{"formula": "MnC6S", "sg": "Amm2", "xc": "r²SCAN+rVV10", "E_f [eV per atom]": -0.1}
{"formula": "Mn4O5(OH)3", "sg": "Cm", "xc": "r²SCAN+U", "magnetic moment [μB per atom]": 1.0}
{"formula": "Y6O8(O2)", "sg": "P21/m", "xc": "r2SCAN", "E_f [eV per atom]": -3.6}
{"formula": "LaYSiS5", "sg": "Pmc2_1", "xc": "r²SCAN+rVV10", "cell volume per atom [Å³ per atom]": 20}